{"compound": "LiMgAl3H12", "space_group": "#14", "method": "r2SCAN meta-GGA", "elastic constant (C11) [GPa]": 24.1, "elastic constant (C12) [GPa]": 9.2, "elastic constant (C13) [GPa]": 1.9, "elastic constant (C22) [GPa]": 33.1, "elastic constant (C23) [GPa]": 7.6, "elastic constant (C33) [GPa]": 18.4}
{"compound": "NaMg3(HPO4)2(PO4)", "space_group": "#15", "method": "r2SCAN meta-GGA", "elastic constant (C46) [GPa]": 9.5}